crystal; space group; case; theory; remark; result
Li2Ti4O9; P-3c1; -; Meep, on r²SCAN with the gap of HSE06; -; efficiency of a flat lens's zone at 633 nm 42.8 %
monoclinic Ag2Nb4O11; Cc, no. 9; -; Meep, on r²SCAN with the gap of HSE06; -; efficiency of a flat lens's zone at 633 nm 52.4 %
trigonal K2Pb2Ti2O7; P-3, no. 147; -; Meep, on r²SCAN with the gap of HSE06; -; efficiency of a flat lens's zone at 633 nm 24.3 %
rhombohedral TiMo(PO4)3; R3c, no. 161; gap: HSE06, wavelength: 633, pitch: 285, height: 316; an index that was given by hand; with an index that was given by hand; "efficiency of a flat lens's zone at 633 nm 21.2 %; film's refractive index n at 633 nm 1.92; film's extinction coefficient k at 633 nm 0.00"
monoclinic BaMo2O4(PO4)2; P2_1/c, no. 14; -; Meep, on r²SCAN with the gap of HSE06; -; efficiency of a flat lens's zone at 633 nm 22.7 %
Ba2SrTi2O7; I4/mmm; -; Meep, on r²SCAN with the gap of HSE06; -; efficiency of a flat lens's zone at 633 nm 38.7 %
monoclinic Cu2Ta4O11; C2/c, no. 15; -; Meep, on r²SCAN with the gap of HSE06; -; efficiency of a flat lens's zone at 633 nm 48.4 %
orthorhombic BaSrPb2O6; Pmc2_1, no. 26; gap: HSE06, wavelength: 633, pitch: 285, height: 316; an index that was given by hand; with an index that was given by hand; "efficiency of a flat lens's zone at 633 nm 61 %; film's refractive index n at 633 nm 2.74; film's extinction coefficient k at 633 nm 0.03"
HgCd2Te3; Cc; -; Meep, on r²SCAN+rVV10 with the gap of HSE06; -; efficiency of a flat lens's zone at 633 nm 18.6 %
monoclinic Ca2InTaO6; P2_1/c, no. 14; -; Meep, on r²SCAN+rVV10 with the gap of HSE06; -; efficiency of a flat lens's zone at 633 nm 26.1 %
rhombohedral MgTiN2; R-3m, no. 166; gap: HSE06, wavelength: 633, pitch: 285, height: 316; an index that was given by hand; with an index that was given by hand; "efficiency of a flat lens's zone at 633 nm 80 %; film's refractive index n at 633 nm 3.15; film's extinction coefficient k at 633 nm 0.00"
rutile TiO2; P42/mnm; -; Meep, on r²SCAN with the gap of HSE06; -; efficiency of a flat lens's zone at 633 nm 61.9 %
rhombohedral CdAl4Sb4S; R3m, no. 160; -; Meep, on r²SCAN+rVV10 with the gap of HSE06; -; efficiency of a flat lens's zone at 633 nm 43 %
wolframite InTaO4; P2/c; -; Meep, on r²SCAN with the gap of HSE06; -; efficiency of a flat lens's zone at 633 nm 30.6 %
monoclinic MgZn2Se3; Cc, no. 9; -; Meep, on r²SCAN with the gap of HSE06; -; efficiency of a flat lens's zone at 633 nm 53.6 %
orthorhombic SrReN3; Pbcm, no. 57; -; Meep, on r²SCAN+rVV10 with the gap of HSE06; -; efficiency of a flat lens's zone at 633 nm 79.8 %
tetragonal ordered Mg0.2Zn0.8Te; I-4, no. 82; -; Meep, on r²SCAN with the gap of HSE06; -; efficiency of a flat lens's zone at 633 nm 77.6 %